Calculated properties

Calculations on Ge₂BiSbTe₅ (Cm, monoclinic) with HSE yield a theoretical energy gap between occupied and unoccupied states of 0.141 eV. With GFN1-xTB (tight binding), we obtain for Bi(W) (site 1 of 3) in W₃MoSSe₇ (P3m1, trigonal) (doped with 11.1% bismuth) a theoretical energy gap between occupied and unoccupied states of 0.000 eV. Calculations on Ge(P) (site 5 of 5) in Ga₆P₅As (P3m1, trigonal) (doped with 20% germanium) with LDA yield a theoretical energy gap between occupied and unoccupied states of 0.000 eV. With PBE+D3(BJ), we obtain for chalcopyrite ZnGeAs₂ a theoretical energy gap between occupied and unoccupied states of 0.099 eV. With GFN1-xTB (tight binding), we obtain for V(N)[0] (site 4 of 8) in GeSi₂N₄ (Pm, monoclinic) (28-atom supercell) a theoretical energy gap between occupied and unoccupied states of 0.000 eV. With HSE03, we obtain for a substitutional vanadium impurity at the titanium site in Mg₃Ti₂O₇ (Cmc2₁, orthorhombic) (doped with 12.5% vanadium) a theoretical energy gap between occupied and unoccupied states of 2.676 eV, a net magnetic moment of the simulation cell (spin only) of 1 μ_B and a largest local spin magnetic moment μ_spin of 0.963 μ_B. Calculations on Ge substituting for P in marcasite-type RuP2 (Pnnm) (12.5% Ge) with GGA-PBEsol yield a theoretical energy gap between occupied and unoccupied states of 0.000 eV. Calculations on P(Ge) (next to 4 Ge) in Ge₃Si (P6₃mc, hexagonal) (1 of 24 replaced) with WC yield a theoretical energy gap between occupied and unoccupied states of 0.000 eV. Calculations on Hᵢ[0] in gray As (R3̄m, rhombohedral) (32-atom supercell) with LDA yield a theoretical energy gap between occupied and unoccupied states of 0.000 eV. Calculations on stannite-type Cu₂ZnSnSe₄ with GGA-PBEsol yield a theoretical energy gap between occupied and unoccupied states of 0.000 eV and a theoretical widest band gap in the vicinity of the Fermi level of 0.203 eV. Measurements on Cu2ZnSnSe4 (kesterite, I-4) find a band gap of 1.0 eV (approximate value). With LDA, we obtain for S(Mo)[0] in 2H-MoS₂ (24-atom supercell) a theoretical energy gap between occupied and unoccupied states of 0.000 eV. Calculations on Si substituting for As (site 1 of 3) in Ga3AlAs3Sb (Pmm2) (1 in 12) with optB88-vdW yield a theoretical energy gap between occupied and unoccupied states of 0.000 eV. With GGA-PBEsol, we obtain for In₃GaPAs₃ (R3m, rhombohedral) a theoretical energy gap between occupied and unoccupied states of 0.000 eV. Calculations on Sbᵢ[0] in In₄PAs₂Sb (Pm, monoclinic) (32-atom supercell) with GGA-PBEsol yield a theoretical energy gap between occupied and unoccupied states of 0.000 eV. Calculations on Hᵢ[0] in PbSnSe₂ (P4/nmm, tetragonal) (32-atom supercell) with LDA yield a theoretical energy gap between occupied and unoccupied states of 0.000 eV. Calculations on V(As)[0] in SrSn₂As₂ (R3̄m, rhombohedral) (35-atom supercell at +1.6% (0001) epitaxial strain) with GGA-PBEsol yield a theoretical energy gap between occupied and unoccupied states of 0.000 eV.